acetic acid adsorbed on α-cristobalite SiO2(101) with 4.9 Si-H per nm², coverage 0.61 per nm², reacted: C2H5O2 (with H from the surface, on Si) by ωB97M-V//r2SCAN+rVV10 (remark: not checked against measurements; other products may be lower) => reactive adsorption energy from the gas (negative if exothermic) -1.57 eV
ClF3 adsorbed on aminated monoclinic HfO2(001), with 3.8 bridging NH2 and 3.8 bridging OH per nm², coverage 0.95 per nm², reacted: split into FCl (unbound) and 2 × F (on Hf), 2 Cl-F bonds opened by RPBE-D3//r2SCAN+rVV10 (remark: not checked against measurements; the surface is metastable, as it has a lower form; other products may be lower) => reactive adsorption energy from the gas (negative if exothermic) -3.31 eV
SiH3(NMe2) adsorbed on bare monoclinic WO3(001), coverage 0.92 per nm², reacted: its Si on 1 O, rearranged, and in the adsorbate 1 Si-H bond opened and 1 N-H bond formed by rev-vdW-DF2//r2SCAN+rVV10 (remark: not checked against measurements; electrons probably enter the slab's conduction band, so it's sensitive to the cell and method; other products may be lower) => reactive adsorption energy from the gas (negative if exothermic) -2.87 eV
NO adsorption on OH- and H-covered Ge(100)-2×1, one OH and one H per dimer, all OH on the same side of the row, coverage 0.78 per nm², reacted: its N on 2 Ge, inserted into a surface bond, and in the surface 1 Ge-Ge bond opened by RPBE-D3//r2SCAN+rVV10 (remark: not checked against measurements; other products may be lower) => reactive adsorption energy from the gas (negative if exothermic) -0.60 eV